Calculated properties

compound  symmetry  case  method  result
WTlOBr4  C2/m  neutral Br vacancy (site 1 of 2), 28-atom cell  rVV10  average DOS within approximately ±0.4 eV of the Fermi level 0.613 states/eV per atom
(10-10) Rb2NaIrBr6 surface  P-3m1, #164  6.4 Å film  r2SCAN  electron affinity 3.0 eV
CaTi2Ir2  I4/mmm, #139  neutral Ir interstitial, 25-atom cell, from the pure elements  PET-MAD-S 1.6 (machine-learned potential)  defect formation energy 0.7 eV
ordered In0.25Al0.75N  R3m, #160  -  PBEsol  atomic volume 12 Å³ per atom